r2SCAN+rVV10 gives BAsO₃ [P-3] a net magnetization of 0.00 Bohr magnetons per atom.
DD-r2SCANH gives SmLaO₂I₂ [Pmma] (remark: 4f levels left out) an offset of the lowest direct gap above the band gap computed with DD-r²SCANH of 0.00 eV.